monoclinic Ag4Ge2S4TeSe (Cm), biaxial ε_∥ = +1%, (001) plane
functional: r²SCAN
distance from Ag to its farthest first-shell neighbor: 2.818 angstrom
out-of-plane strain normal to (001): -0.956 %

monoclinic Pb3S2Te (C2/c)
functional: r²SCAN
remark: doubtful
effective mass of electrons: 0.17 mₑ